Calculated properties

PBE predicts that the LiCuPb(11-20) surface (P63/mmc) (4.7 Å thick layer) has a surface formation energy of 0.6 J m⁻².
PBEsol predicts that the RuCo6(100) surface (C2/m) (3.9 Å thick layer) has a surface formation energy of 3.2 J m⁻².
rev-vdW-DF2 gives the Y2ScGaN4(010) surface (Cm) (8.1 Å thick layer) (remark: doubtful: it includes the strain energy of another functional's geometry) a surface formation energy of 2.3 J m⁻².
r2SCAN gives the YPaO4(110) surface (I41/amd) (7.5 Å thick layer) a surface formation energy of 1.4 J m⁻².
LDA predicts that the beta-InGaO3(100) surface (12.7 Å thick layer) (remark: doubtful: it includes the strain energy of another functional's geometry) has a surface formation energy of 0.7 J m⁻².
EAM (force field) gives the NiCuAl(11-20) surface (P3m1) (6.7 Å thick layer) a surface formation energy of 1.5 J m⁻².
r²SCAN+D4 gives the SrCu2O3(100) surface (Pmmn) (4.0 Å thick layer) a surface formation energy of 1.2 J m⁻².
SevenNet-0 (machine-learned potential) gives the BaCd2P2(10-11) surface (P-3m1) (10.3 Å thick layer) a surface formation energy of 0.3 J m⁻².